{"formula": "TaNbMoP3", "sg": "Cm", "case": "neutral Ta-on-Mo antisite, 36-atom cell", "xc": "HSE06", "DOS near E_F (about ±0.4 eV) [states/eV per atom]": 0.288}
{"formula": "Ta2Pd9Te", "sg": "P4/mmm", "case": "niobium dopant on a tantalum site, 1-in-4 replacement", "xc": "r2SCAN", "DOS near E_F (about ±0.4 eV) [states/eV per atom]": 0.458}
{"formula": "ScHf2ZrN4", "sg": "P2/m", "case": "carbon dopant on a nitrogen site (next to 3 Hf, 1 Sc and 2 Zr), 1-in-16 replacement", "xc": "HSE06", "DOS near E_F (about ±0.4 eV) [states/eV per atom]": 0.230}
{"formula": "hexagonal close-packed titanium", "case": "substitutional strontium dopant, doped with 5.56% strontium", "xc": "r2SCAN", "DOS near E_F (about ±0.4 eV) [states/eV per atom]": 1.192}